First-principles data

At the HSE03 level, Zn4SSe2Te in Pmm2 (+1% uniaxial strain along [100]) shows a theoretical electronic band gap of 1.94 eV.
At the DFT-PBEsol level, HfN in P63/mmc (+1% biaxial strain in the (0001) plane) shows a D(EF) of 0.266 states/eV per atom, a strain energy per atom of 4.222 meV per atom and an average in-plane stress (σxx + σyy)/2 (tensile > 0) of 6.318 GPa.
At the DFT-PBEsol level, InCu2 in P6/mmm, no. 191 shows a ρ0λ within the basal plane of 10.57 10⁻¹⁶ Ω m² and a ρ × λ parallel to the c axis of 10.73 10⁻¹⁶ Ω m².
At the DFT-PBE level, HfTaSi2 in Pmmm, no. 47 shows a density of states within about 0.2 eV of the Fermi energy of 0.508 states/eV per atom.